{"formula": "RuAl(110) (clean surface)", "case": "surface Ru atom (bonded to 6 Al and 4 Ru, and to Cl of the adsorbate; 0.1 Å above the adsorbate-free surface's top heavy atom; one of 2 alike) beside reacted SiH3Cl (split into SiH (on Ru), 2 × H (on Ru) and Cl (on Al and Ru)), 1.00 nm⁻² coverage", "xc": "r2SCAN on r2SCAN+rVV10 geometries", "remark": "other products may be lower", "Bader charge of Ru (ground state) [e]": -1.55, "Bader charge of Ru (with the core hole, counting its charge) [e]": -1.42}
{"formula": "clean Ru(0001)", "case": "surface Ru atom (bonded to 9 Ru, and to F of the adsorbate; level with the adsorbate-free surface's top heavy atom; one of 8 alike) beside reacted NF3 (split into N (on Ru) and 3 × F (on Ru)), 0.99 nm⁻² coverage", "xc": "r2SCAN on r2SCAN+rVV10 geometries", "remark": "other products may be lower", "Bader charge of Ru (ground state) [e]": 0.15, "Bader charge of Ru (with the core hole, counting its charge) [e]": -0.14, "range of the initial-state Ru 3d5/2 shifts over the like atoms (highest less lowest) [eV]": 0.19}